Relaxed structures from a DFT study of Co on Zr's site in HfZrO4 (P-1)

They can include metastable forms and reference structures, such as a clean host or a free molecule. Learned potentials proposed many of the starting structures, and made any amorphous part.

A periodic cell (CoHf12O48Zr11, charge -3, atomic moments summing to 2 μB), relaxed in r2SCAN with forces of up to 0.25 eV/Å left:
72
Lattice="-6.0065 5.1987 -5.2178 -6.0416 -5.2094 -5.2139 -3.3502 0.0228 10.493" pbc="T T T"
Co -10.004 0.33 -7.171
O -8.398 -0.837 -6.962
Hf -7.346 -2.36 -6.32
Hf -7.381 2.817 -6.287
O -9.073 1.822 -6.046
O -6.272 -3.928 -5.159
O -10.953 -1.333 -5.198
O -6.244 1.279 -5.102
O -11.491 1.398 -4.956
O -8.062 -1.773 -4.369
O -8.061 3.475 -4.391
Hf -9.787 2.351 -4.187
Hf -9.834 -2.765 -4.13
Zr -11.997 -0.189 -3.71
Zr -6.904 -0.226 -3.676
O -8.623 0.866 -3.4
O -10.417 -1.335 -2.655
O -5.283 -1.334 -2.711
O -5.339 3.788 -2.749
O -5.905 -3.787 -2.574
O -5.807 1.347 -2.472
O -10.91 1.346 -2.428
O -7.593 -0.87 -1.754
O -2.466 -0.811 -1.792
O -7.61 4.357 -1.769
O -12.737 -0.823 -1.734
Zr -9.328 0.236 -1.452
Zr -4.225 0.238 -1.508
Zr -14.482 0.261 -1.485
Hf -6.389 -2.449 -1.078
Hf -6.38 2.896 -1.057
O -8.191 -3.426 -0.805
O -8.125 1.765 -0.78
O -3.052 1.792 -0.836
O -10.028 -1.251 -0.057
O -4.871 -1.249 -0.11
O -10.46 1.32 0.147
O -5.352 1.27 0.128
O -7.22 -1.697 0.837
O -7.235 3.522 0.83
O -12.308 -1.816 0.891
Hf -8.926 -2.782 1.115
Hf -8.911 2.415 1.104
O -12.968 0.818 1.394
Zr -6.01 -0.213 1.528
Zr -0.812 -0.19 1.546
Zr -11.257 -0.186 1.639
O -7.796 -4.338 1.791
O -7.739 0.909 1.82
O -2.636 0.855 1.774
O -4.442 -1.359 2.496
O -9.463 -1.346 2.548
O -9.548 3.884 2.518
O -10.094 -3.813 2.737
O -4.923 1.401 2.738
O -10.052 1.398 2.765
O -6.688 -0.78 3.488
Zr -8.478 0.249 3.732
Zr -3.321 0.254 3.693
Hf -5.565 -2.373 4.152
Hf -5.546 2.854 4.177
O -7.362 -3.303 4.296
O -7.29 1.798 4.419
O -3.994 -1.239 5.115
O -9.089 3.961 5.144
O -9.114 -1.233 5.176
O -4.462 1.302 5.341
O -6.295 -1.741 6.079
Hf -8.073 -2.781 6.332
Hf -8.039 2.416 6.358
Zr -5.12 -0.19 6.759
O -6.879 0.865 7.027

A periodic cell (CoHf12O48Zr11, charge -3, atomic moments summing to 2 μB), relaxed in r2SCAN with forces of up to 0.22 eV/Å left:
72
Lattice="-6.0065 5.1987 -5.2178 -6.0416 -5.2094 -5.2139 -3.3502 0.0228 10.493" pbc="T T T"
O -8.428 -0.876 -6.968
Hf -7.341 -2.392 -6.316
Hf -7.347 2.812 -6.278
Co -9.956 0.115 -5.994
O -9.015 1.785 -6.009
O -6.244 -3.977 -5.178
O -10.935 -1.392 -5.246
O -6.236 1.255 -5.091
O -11.525 1.364 -5.034
O -8.066 -1.801 -4.359
O -8.075 3.481 -4.401
Hf -9.775 2.322 -4.178
Hf -9.82 -2.837 -4.11
Zr -6.89 -0.256 -3.666
Zr -11.987 -0.218 -3.714
Zr -6.818 4.987 -3.66
O -8.55 0.903 -3.333
O -5.43 3.708 -2.774
O -10.41 -1.368 -2.673
O -5.259 -1.355 -2.709
O -6.032 -3.742 -2.649
O -10.911 1.31 -2.45
O -5.796 1.281 -2.449
O -12.738 -0.866 -1.762
O -7.603 -0.895 -1.755
O -2.467 -0.862 -1.804
O -7.625 4.334 -1.744
Zr -14.484 0.228 -1.504
Zr -9.332 0.21 -1.453
Zr -4.219 0.202 -1.491
Hf -6.413 -2.47 -1.107
Hf -6.411 2.836 -1.08
O -8.224 -3.441 -0.81
O -8.135 1.732 -0.76
O -3.029 1.738 -0.807
O -10.04 -1.278 -0.059
O -4.873 -1.288 -0.105
O -5.351 1.237 0.138
O -10.465 1.291 0.157
O -7.234 -1.719 0.83
O -7.209 3.477 0.832
O -12.349 -1.775 0.865
Hf -8.935 -2.803 1.108
Hf -8.901 2.383 1.116
Zr -6.011 -0.257 1.528
Zr -11.272 -0.191 1.648
O -12.885 0.901 1.67
O -7.776 -4.337 1.795
O -2.663 0.806 1.781
O -7.733 0.876 1.827
O -9.499 -1.363 2.547
O -4.449 -1.394 2.511
O -9.54 3.866 2.51
O -10.082 -3.833 2.737
O -10.025 1.38 2.781
O -4.936 1.367 2.75
O -6.716 -0.854 3.47
Zr -8.473 0.216 3.743
Zr -3.334 0.219 3.707
Hf -5.561 -2.402 4.164
Hf -5.549 2.83 4.174
O -7.312 -3.411 4.374
O -7.275 1.748 4.434
O -3.992 -1.272 5.124
O -9.076 3.93 5.13
O -9.125 -1.267 5.166
O -4.478 1.276 5.353
O -6.318 -1.723 6.049
Hf -8.066 -2.846 6.367
Hf -8.04 2.385 6.366
Zr -5.131 -0.22 6.758
O -6.852 0.879 7.059

A periodic cell (CoHf24O96Zr23, charge -1, atomic moments summing to 3.9 μB), relaxed in r2SCAN with forces of up to 0.11 eV/Å left:
144
Lattice="4.2063 -10.4216 -5.2528 -4.2767 -10.3946 5.2606 -6.9153 -0.0147 -10.4522" pbc="T T T"
Zr -3.552 -10.652 -14.143
O -2.475 -9.096 -12.963
O -4.336 -11.31 -12.256
O -4.295 -6.113 -12.263
Co -0.779 -10.163 -12.047
Hf -3.101 -12.772 -11.563
Hf -3.098 -7.662 -11.556
O -4.857 -13.891 -11.267
O -4.86 -8.686 -11.266
O -6.732 -16.904 -10.559
O -6.72 -11.703 -10.566
O -1.565 -11.682 -10.586
O -6.701 -6.5 -10.567
O -6.673 -1.295 -10.576
O -2.091 -9.093 -10.298
O -3.898 -12.153 -9.659
O -3.894 -6.955 -9.654
O -3.918 -17.368 -9.65
Hf -5.606 -13.235 -9.378
Hf -0.498 -8.066 -9.392
Hf -5.599 -8.038 -9.366
Hf -5.593 -2.831 -9.357
Hf -5.642 -18.459 -9.33
Zr -2.681 -10.636 -8.98
Zr -2.696 -5.451 -8.951
Zr -7.854 -15.851 -8.916
Zr -2.726 -15.851 -8.947
Zr -7.842 -10.645 -8.925
Zr -7.817 -5.443 -8.921
O -4.453 -14.752 -8.657
O -4.445 -9.552 -8.661
O 0.7 -9.551 -8.671
O -4.418 -4.344 -8.655
O -6.257 -11.78 -7.953
O -1.115 -11.777 -7.958
O -1.113 -6.582 -7.971
O -6.245 -1.411 -7.968
O -6.266 -16.982 -7.944
O -6.239 -6.581 -7.946
O -6.757 -14.271 -7.712
O -1.637 -14.265 -7.732
O -6.746 -9.072 -7.709
O -1.602 -9.074 -7.712
O -6.722 -3.884 -7.709
O -3.456 -16.508 -7.027
O -8.564 -11.294 -7.007
O -3.424 -11.298 -7.025
O 1.706 -11.302 -7.044
O -8.548 -6.101 -7.005
O -3.411 -6.101 -7.024
Zr -0.022 -10.201 -6.75
Zr -5.183 -15.398 -6.732
Zr -5.15 -10.204 -6.743
Zr -5.143 -4.998 -6.736
Hf -2.307 -18.027 -6.32
Hf -7.395 -12.807 -6.3
Hf -2.264 -12.804 -6.317
Hf -7.378 -7.611 -6.292
Hf -2.241 -7.607 -6.314
O -4.047 -19.116 -6.033
O -9.112 -13.881 -6.013
O -3.982 -13.885 -6.025
O -9.09 -8.692 -5.992
O -3.961 -8.682 -6.025
O 1.172 -8.68 -6.044
O -3.944 -3.488 -6.027
O -0.721 -16.909 -5.354
O -5.836 -16.887 -5.327
O -5.825 -11.702 -5.332
O -0.693 -11.699 -5.342
O -5.808 -6.496 -5.329
O -0.675 -6.492 -5.348
O -6.307 -14.337 -5.095
O -1.17 -14.348 -5.113
O -6.284 -9.139 -5.094
O -1.149 -9.143 -5.107
O -6.263 -3.932 -5.1
O -1.137 -3.939 -5.119
O -3.045 -17.37 -4.433
O -8.149 -12.155 -4.404
O -3.019 -12.155 -4.413
O 2.127 -12.158 -4.434
O -2.998 -6.955 -4.413
O 2.137 -6.951 -4.442
O -2.97 -1.754 -4.419
Hf -4.742 -13.228 -4.126
Hf 0.41 -13.233 -4.148
Hf -4.719 -8.03 -4.128
Hf 0.424 -8.034 -4.143
Hf -4.713 -2.793 -4.144
Zr -1.842 -15.852 -3.711
Zr -6.976 -10.635 -3.674
Zr -1.818 -10.641 -3.703
Zr -1.807 -5.429 -3.707
O 1.571 -14.753 -3.441
O -3.57 -14.745 -3.425
O -8.659 -9.517 -3.382
O -3.55 -9.543 -3.421
O 1.593 -9.536 -3.435
O -3.537 -4.33 -3.426
O -0.253 -16.977 -2.735
O -5.384 -11.765 -2.706
O -0.238 -11.776 -2.732
O -5.356 -6.568 -2.715
O -0.218 -6.568 -2.732
O -0.755 -19.464 -2.492
O -5.874 -14.255 -2.476
O -0.737 -14.264 -2.495
O -5.853 -9.057 -2.472
O -0.725 -9.058 -2.495
O -0.7 -3.856 -2.499
O -2.563 -16.496 -1.793
O -7.711 -11.288 -1.767
O -2.543 -11.291 -1.785
O -2.527 -6.082 -1.787
Zr -4.295 -15.392 -1.504
Zr 0.858 -15.385 -1.513
Zr -4.273 -10.19 -1.501
Zr 0.869 -10.188 -1.525
Zr -4.259 -4.979 -1.508
Zr 0.897 -4.994 -1.525
Hf -1.383 -17.999 -1.075
Hf -6.528 -12.785 -1.06
Hf -1.371 -12.804 -1.08
Hf -1.354 -7.595 -1.08
Hf -1.331 -2.39 -1.078
O -3.092 -13.878 -0.793
O -3.077 -8.671 -0.794
O -3.055 -3.466 -0.795
O -4.934 -11.685 -0.095
O -0.292 -19.534 0.125
O -0.273 -14.331 0.12
O -5.401 -9.13 0.138
O -0.266 -9.13 0.121
O -0.242 -3.929 0.12
O -2.125 -12.149 0.819
O -2.108 -6.943 0.817
Hf -3.846 -13.224 1.108
Hf -3.829 -8.016 1.104
Zr -6.063 -10.628 1.549
O -2.672 -14.736 1.812
O -2.658 -9.527 1.812
O -4.475 -11.759 2.521
Zr -3.379 -10.177 3.736

A periodic cell (CoHf24O96Zr23, charge +1, atomic moments summing to 1.9 μB), relaxed in r2SCAN:
144
Lattice="4.2063 -10.4216 -5.2528 -4.2767 -10.3946 5.2606 -6.9153 -0.0147 -10.4522" pbc="T T T"
Zr -3.596 -10.649 -14.17
O -2.367 -9.171 -12.878
O -4.318 -11.319 -12.3
Co -0.789 -10.316 -12.311
O -4.315 -6.122 -12.277
Hf -3.108 -12.746 -11.549
Hf -3.116 -7.654 -11.521
O -4.85 -13.881 -11.267
O -4.855 -8.702 -11.256
O -1.566 -11.547 -10.663
O -6.731 -16.908 -10.565
O -6.715 -11.701 -10.578
O -6.724 -6.497 -10.574
O -6.679 -1.288 -10.557
O -2.208 -8.954 -10.138
O -3.877 -12.141 -9.669
O -3.95 -6.889 -9.681
O -3.927 -17.396 -9.644
Hf -5.604 -13.232 -9.389
Hf -5.623 -8.022 -9.372
Hf -5.563 -2.824 -9.393
Hf -5.667 -18.425 -9.346
Hf -0.573 -8.05 -9.32
Zr -2.733 -15.846 -8.958
Zr -2.701 -10.593 -8.973
Zr -2.716 -5.435 -8.956
Zr -7.876 -15.848 -8.922
Zr -7.844 -10.642 -8.936
Zr -7.834 -5.425 -8.935
O -4.451 -14.757 -8.664
O 0.673 -9.542 -8.7
O -4.465 -9.528 -8.645
O -4.416 -4.316 -8.65
O -6.259 -11.777 -7.965
O -1.136 -11.778 -7.993
O -1.141 -6.588 -7.961
O -6.253 -6.547 -7.956
O -6.309 -17.012 -7.946
O -6.085 -1.287 -7.943
O -6.753 -14.279 -7.727
O -1.65 -14.28 -7.739
O -6.763 -9.051 -7.716
O -1.597 -9.075 -7.66
O -6.722 -3.785 -7.737
O -3.508 -16.604 -7.068
O 1.694 -11.309 -7.062
O -8.569 -11.299 -7.022
O -3.437 -11.296 -7.035
O -8.56 -6.089 -7.007
O -3.432 -6.086 -7.026
Zr -5.157 -10.193 -6.76
Zr -5.193 -15.411 -6.745
Zr -0.027 -10.209 -6.745
Zr -5.159 -4.977 -6.749
Hf -2.239 -18.003 -6.35
Hf -7.39 -12.811 -6.328
Hf -2.277 -12.804 -6.336
Hf -7.388 -7.595 -6.306
Hf -2.263 -7.594 -6.296
O -4.273 -19.45 -6.157
O -9.107 -13.885 -6.015
O -3.976 -13.919 -6.033
O -9.084 -8.706 -5.965
O -3.976 -8.673 -6.017
O 1.167 -8.695 -6.042
O -3.95 -3.474 -6.034
O -0.745 -16.915 -5.376
O -0.709 -11.704 -5.357
O -5.837 -16.886 -5.328
O -5.804 -11.711 -5.349
O -5.828 -6.475 -5.329
O -0.688 -6.481 -5.346
O -1.177 -14.361 -5.122
O -6.31 -14.34 -5.108
O -6.293 -9.139 -5.106
O -1.156 -9.136 -5.09
O -6.267 -3.889 -5.11
O -1.156 -3.92 -5.13
O -3.103 -17.433 -4.535
O 2.114 -6.931 -4.47
O -2.987 -1.728 -4.454
O -3.029 -12.166 -4.424
O -8.13 -12.144 -4.442
O 2.116 -12.145 -4.443
O -3.015 -6.939 -4.409
Hf 0.388 -13.235 -4.152
Hf -4.705 -2.784 -4.152
Hf -4.736 -13.252 -4.142
Hf -4.724 -8.023 -4.137
Hf 0.41 -8.024 -4.145
Zr -1.872 -15.877 -3.734
Zr -6.893 -10.668 -3.74
Zr -1.834 -10.641 -3.712
Zr -1.811 -5.417 -3.704
O -3.587 -14.778 -3.444
O 1.565 -14.734 -3.441
O -8.711 -9.617 -3.413
O -3.582 -9.546 -3.42
O 1.617 -9.504 -3.426
O -3.542 -4.297 -3.425
O -0.274 -16.975 -2.751
O -5.405 -11.777 -2.712
O -0.246 -11.771 -2.744
O -5.36 -6.57 -2.707
O -0.233 -6.566 -2.738
O -0.757 -19.469 -2.485
O -5.869 -14.263 -2.479
O -0.762 -14.272 -2.512
O -5.905 -9.073 -2.475
O -0.722 -9.063 -2.494
O -0.709 -3.853 -2.507
O -7.747 -11.321 -1.86
O -2.595 -16.534 -1.837
O -2.555 -11.292 -1.794
O -2.539 -6.077 -1.795
Zr -4.293 -15.389 -1.502
Zr 0.846 -15.371 -1.526
Zr -4.274 -10.194 -1.495
Zr 0.859 -10.185 -1.526
Zr -4.251 -4.956 -1.513
Zr 0.886 -4.998 -1.532
Hf -1.396 -18.001 -1.082
Hf -6.52 -12.81 -1.053
Hf -1.373 -12.805 -1.09
Hf -1.365 -7.591 -1.087
Hf -1.332 -2.389 -1.085
O -3.095 -13.886 -0.8
O -3.093 -8.668 -0.794
O -3.056 -3.458 -0.793
O -4.943 -11.681 -0.098
O -0.272 -14.327 0.11
O -5.425 -9.121 0.128
O -0.273 -9.124 0.112
O -0.236 -3.921 0.108
O -0.305 -19.52 0.156
O -2.13 -12.141 0.804
O -2.127 -6.928 0.81
Hf -3.847 -13.212 1.105
Hf -3.826 -8.021 1.111
Zr -6.075 -10.618 1.547
O -2.679 -14.724 1.81
O -2.659 -9.518 1.819
O -4.477 -11.755 2.525
Zr -3.376 -10.181 3.736

A periodic cell (CoHf24O96Zr23, charge -3, atomic moments summing to 2 μB), relaxed in r2SCAN:
144
Lattice="4.2063 -10.4216 -5.2528 -4.2767 -10.3946 5.2606 -6.9153 -0.0147 -10.4522" pbc="T T T"
Zr -3.526 -10.638 -14.126
O -2.627 -9.008 -13.058
Co -0.759 -10.245 -12.33
O -4.297 -6.125 -12.259
O -4.33 -11.301 -12.245
Hf -3.08 -7.686 -11.555
Hf -3.099 -12.765 -11.532
O -4.863 -13.881 -11.254
O -4.872 -8.682 -11.261
O -6.751 -16.885 -10.561
O -6.73 -11.698 -10.555
O -6.711 -6.501 -10.556
O -6.666 -1.291 -10.561
O -1.619 -11.766 -10.476
O -2.182 -9.04 -10.218
O -3.934 -17.341 -9.656
O -3.956 -12.118 -9.654
O -3.925 -6.928 -9.653
Hf -0.48 -8.102 -9.454
Hf -5.68 -18.434 -9.355
Hf -5.616 -13.227 -9.361
Hf -5.594 -8.044 -9.357
Hf -5.601 -2.846 -9.338
Zr -2.679 -10.631 -8.968
Zr -7.851 -15.855 -8.897
Zr -2.726 -15.855 -8.939
Zr -7.844 -10.644 -8.91
Zr -2.69 -5.468 -8.947
Zr -7.816 -5.445 -8.905
O 0.699 -9.574 -8.669
O -4.452 -14.73 -8.645
O -4.465 -9.554 -8.637
O -4.423 -4.359 -8.644
O -1.11 -6.597 -7.974
O -6.264 -1.452 -7.958
O -6.243 -16.945 -7.935
O -6.269 -11.778 -7.932
O -1.1 -11.774 -7.92
O -6.245 -6.595 -7.935
O -6.767 -14.259 -7.696
O -1.632 -14.255 -7.726
O -6.766 -9.075 -7.701
O -1.592 -9.095 -7.688
O -6.727 -3.898 -7.688
O -3.431 -16.458 -7.007
O -8.562 -11.277 -6.975
O -3.431 -11.301 -7.016
O 1.72 -11.292 -7.023
O -8.535 -6.066 -6.994
O -3.409 -6.111 -7.016
Zr -5.18 -15.392 -6.723
Zr -5.167 -10.204 -6.716
Zr -0.021 -10.203 -6.741
Zr -5.137 -4.994 -6.721
Hf -2.348 -18.044 -6.299
Hf -7.398 -12.8 -6.269
Hf -2.261 -12.797 -6.309
Hf -7.385 -7.613 -6.284
Hf -2.232 -7.619 -6.319
O -9.156 -8.591 -6.097
O -4.028 -19.032 -6.036
O -9.119 -13.889 -6.01
O -3.981 -13.868 -6.017
O -3.948 -8.695 -6.017
O 1.169 -8.67 -6.048
O -3.942 -3.488 -6.015
O -5.842 -16.878 -5.325
O -0.704 -16.904 -5.337
O -5.838 -11.699 -5.307
O -0.684 -11.698 -5.325
O -5.798 -6.498 -5.325
O -0.671 -6.51 -5.349
O -6.305 -14.34 -5.085
O -1.165 -14.343 -5.109
O -6.276 -9.126 -5.101
O -1.142 -9.147 -5.092
O -6.272 -3.956 -5.09
O -1.11 -3.97 -5.098
O -3.025 -17.357 -4.393
O -8.15 -12.208 -4.372
O -3.001 -12.155 -4.404
O 2.129 -12.16 -4.426
O -2.992 -6.965 -4.41
O 2.14 -6.958 -4.435
O -2.942 -1.8 -4.366
Hf -4.743 -13.214 -4.111
Hf 0.419 -13.225 -4.144
Hf -4.731 -8.04 -4.123
Hf 0.43 -8.042 -4.136
Hf -4.718 -2.785 -4.135
Zr -1.833 -15.848 -3.707
Zr -1.815 -10.64 -3.686
O -8.704 -9.506 -3.668
Zr -1.815 -5.442 -3.7
Zr -7.065 -10.636 -3.585
O 1.569 -14.751 -3.439
O -3.56 -14.737 -3.416
O 1.566 -9.568 -3.447
O -3.538 -9.537 -3.409
O -3.541 -4.358 -3.417
O -0.248 -16.976 -2.726
O -5.269 -11.788 -2.69
O -0.234 -11.779 -2.719
O -5.351 -6.56 -2.721
O -0.219 -6.577 -2.726
O -0.765 -19.462 -2.508
O -5.871 -14.273 -2.47
O -0.73 -14.259 -2.483
O -0.724 -9.059 -2.479
O -5.853 -9.049 -2.477
O -0.696 -3.86 -2.479
O -2.554 -16.485 -1.779
O -2.525 -11.277 -1.759
O -2.523 -6.085 -1.769
O -7.553 -11.304 -1.705
Zr -4.294 -15.405 -1.503
Zr 0.863 -15.375 -1.505
Zr -4.296 -10.203 -1.502
Zr 0.875 -10.191 -1.517
Zr -4.266 -4.989 -1.505
Zr 0.901 -5.005 -1.512
Hf -1.383 -18.002 -1.081
Hf -1.373 -12.804 -1.066
Hf -1.359 -7.603 -1.067
Hf -1.326 -2.383 -1.06
Hf -6.491 -12.795 -1.048
O -3.091 -13.88 -0.783
O -3.08 -8.67 -0.792
O -3.054 -3.465 -0.793
O -4.906 -11.699 -0.06
O -0.316 -19.538 0.083
O -0.279 -14.328 0.134
O -5.398 -9.14 0.14
O -0.27 -9.133 0.132
O -0.246 -3.934 0.134
O -2.115 -12.17 0.848
O -2.105 -6.955 0.838
Hf -3.846 -13.232 1.128
Hf -3.838 -8.021 1.103
Zr -6.065 -10.64 1.549
O -2.671 -14.747 1.825
O -2.676 -9.556 1.794
O -4.47 -11.764 2.541
Zr -3.381 -10.162 3.743

A periodic cell (CoHf24O96Zr23, charge -2, atomic moments summing to 3 μB), relaxed in r2SCAN:
144
Lattice="4.2063 -10.4216 -5.2528 -4.2767 -10.3946 5.2606 -6.9153 -0.0147 -10.4522" pbc="T T T"
Zr -3.555 -10.645 -14.141
O -2.57 -9.063 -13.015
O -4.341 -11.31 -12.25
O -4.295 -6.12 -12.26
Co -0.891 -10.241 -12.048
Hf -3.091 -7.674 -11.561
Hf -3.112 -12.776 -11.547
O -4.863 -13.888 -11.258
O -4.869 -8.682 -11.267
O -6.74 -16.9 -10.557
O -6.726 -11.702 -10.56
O -6.705 -6.501 -10.561
O -6.675 -1.296 -10.568
O -1.594 -11.726 -10.541
O -2.123 -9.09 -10.289
O -3.925 -12.143 -9.653
O -3.903 -6.95 -9.653
O -3.925 -17.362 -9.648
Hf -5.615 -13.235 -9.366
Hf -0.475 -8.086 -9.433
Hf -5.598 -8.041 -9.362
Hf -5.642 -18.475 -9.325
Hf -5.597 -2.832 -9.346
Zr -2.683 -10.635 -8.974
Zr -7.848 -15.858 -8.905
Zr -2.729 -15.856 -8.94
Zr -7.842 -10.644 -8.917
Zr -2.691 -5.459 -8.95
Zr -7.818 -5.442 -8.914
O -4.456 -14.744 -8.652
O -4.451 -9.555 -8.654
O 0.705 -9.561 -8.659
O -4.419 -4.346 -8.653
O -1.109 -6.586 -7.974
O -6.264 -1.421 -7.959
O -6.252 -16.976 -7.938
O -6.263 -11.779 -7.944
O -1.111 -11.776 -7.948
O -6.243 -6.586 -7.945
O -6.764 -14.266 -7.705
O -1.633 -14.261 -7.728
O -6.755 -9.071 -7.704
O -1.6 -9.083 -7.714
O -6.73 -3.884 -7.699
O -3.439 -16.477 -7.011
O -8.568 -11.293 -7
O -3.429 -11.296 -7.022
O 1.711 -11.303 -7.034
O -8.547 -6.095 -7
O -3.413 -6.101 -7.022
Zr -5.179 -15.399 -6.729
Zr -5.159 -10.201 -6.73
Zr -0.022 -10.2 -6.749
Zr -5.143 -4.992 -6.733
Hf -2.342 -18.046 -6.3
Hf -7.396 -12.802 -6.286
Hf -2.264 -12.8 -6.316
Hf -7.379 -7.61 -6.284
Hf -2.237 -7.609 -6.325
O -4.011 -19.071 -6.008
O -9.116 -13.884 -6.01
O -3.984 -13.874 -6.023
O -9.105 -8.67 -6.015
O -3.956 -8.684 -6.025
O 1.171 -8.678 -6.043
O -3.945 -3.486 -6.022
O -0.674 -6.502 -5.351
O -5.842 -16.887 -5.326
O -0.71 -16.906 -5.341
O -5.832 -11.696 -5.321
O -0.688 -11.7 -5.339
O -5.802 -6.495 -5.33
O -6.307 -14.338 -5.091
O -1.168 -14.343 -5.112
O -6.282 -9.133 -5.091
O -1.147 -9.142 -5.107
O -1.123 -3.952 -5.111
O -6.271 -3.943 -5.093
O -3.03 -17.357 -4.398
O -8.156 -12.164 -4.398
O -3.011 -12.154 -4.411
O 2.124 -12.16 -4.432
O -2.994 -6.957 -4.417
O 2.138 -6.957 -4.434
O -2.962 -1.769 -4.401
Hf -4.743 -13.222 -4.122
Hf 0.412 -13.23 -4.145
Hf -4.723 -8.03 -4.124
Hf 0.423 -8.035 -4.142
Hf -4.714 -2.797 -4.14
Zr -1.835 -15.847 -3.708
Zr -1.816 -10.641 -3.702
Zr -1.81 -5.433 -3.706
Zr -7.006 -10.629 -3.633
O 1.569 -14.751 -3.436
O -3.563 -14.736 -3.418
O 1.572 -9.555 -3.443
O -8.673 -9.513 -3.428
O -3.537 -9.535 -3.418
O -3.537 -4.34 -3.421
O -0.25 -16.976 -2.724
O -5.33 -11.768 -2.71
O -0.238 -11.776 -2.727
O -5.352 -6.559 -2.722
O -0.219 -6.572 -2.731
O -0.757 -19.463 -2.496
O -5.873 -14.256 -2.473
O -0.732 -14.263 -2.489
O -0.727 -9.057 -2.49
O -5.839 -9.049 -2.473
O -0.697 -3.858 -2.489
O -2.554 -16.487 -1.779
O -7.636 -11.294 -1.762
O -2.535 -11.285 -1.778
O -2.525 -6.086 -1.783
Zr -4.296 -15.397 -1.504
Zr 0.859 -15.385 -1.505
Zr -4.279 -10.19 -1.502
Zr 0.867 -10.19 -1.52
Zr -4.265 -4.991 -1.505
Zr 0.9 -4.999 -1.518
Hf -1.382 -18.001 -1.073
Hf -6.524 -12.769 -1.07
Hf -1.371 -12.804 -1.076
Hf -1.355 -7.595 -1.077
Hf -1.334 -2.392 -1.069
O -3.092 -13.876 -0.789
O -3.073 -8.672 -0.79
O -3.056 -3.471 -0.791
O -4.926 -11.69 -0.085
O -0.3 -19.542 0.107
O -0.281 -14.332 0.129
O -5.391 -9.135 0.145
O -0.27 -9.131 0.126
O -0.243 -3.93 0.127
O -2.125 -12.152 0.826
O -2.106 -6.945 0.824
Hf -3.848 -13.23 1.114
Hf -3.833 -8.012 1.104
Zr -6.064 -10.633 1.548
O -2.67 -14.74 1.818
O -2.662 -9.531 1.812
O -4.475 -11.762 2.528
Zr -3.382 -10.173 3.74
